First-principles data

monoclinic LiAgP2 (lithium silver phosphide) (space group Cc) by DFT-PBEsol => average distance from Ag to its 2 nearest neighbors 2.428 Å